Computed values

HSE06 + spin-orbit coupling predicts that valence-band holes in Au1 Lu1 Si1 in P-6m2, #187 has a Seebeck coefficient at 900 K and a carrier concentration of 1e+18 cm⁻³ of -21 uV/K, a Seebeck coefficient at 900 K and a carrier concentration of 1e+19 cm⁻³ of -20 uV/K, a Seebeck coefficient at 900 K and a carrier concentration of 1e+20 cm⁻³ of -18 uV/K and a Seebeck coefficient at 900 K and a carrier concentration of 1e+21 cm⁻³ of 13 uV/K.
r2SCAN + spin-orbit coupling predicts that valence-band holes in Nb1 O2 in I4₁/a, #88 (remark: The undoped crystal's own electrons and holes change the coefficient by 10 μV/K or more up to 10¹⁹ per cm³ at 600 K and up to 10²⁰ at 900 K, and the second set's often at heavier doping and lower temperature too. Those values, of which some even have their sign reversed, hang on the gap, and on giving electrons and holes the same relaxation time. r2SCAN usually makes a gap too narrow. HSE06 gives these bands a gap of 1.27 eV) has a Seebeck coefficient at 900 K and a carrier concentration of 1e+18 cm⁻³ of -280 uV/K, a Seebeck coefficient at 900 K and a carrier concentration of 1e+19 cm⁻³ of -254 uV/K, a Seebeck coefficient at 900 K and a carrier concentration of 1e+20 cm⁻³ of 110 uV/K and a Seebeck coefficient at 900 K and a carrier concentration of 1e+21 cm⁻³ of 238 uV/K.